{"formula": "Ti5NiRh4", "sg": "P4/mmm", "xc": "DFT (r2SCAN)", "energy of formation [eV/atom]": -0.69}
{"formula": "HgPoCl", "sg": "No. 12", "xc": "r2SCAN+rVV10", "energy of formation [eV/atom]": -0.46}
{"formula": "BaLa2F8 (barium lanthanum fluoride)", "sg": "No. 12", "xc": "DFT (r2SCAN)", "energy of formation [eV/atom]": -4.39}
{"formula": "Ho5S7", "sg": "C2/m", "xc": "DFT (r2SCAN)", "energy of formation [eV/atom]": -2.40}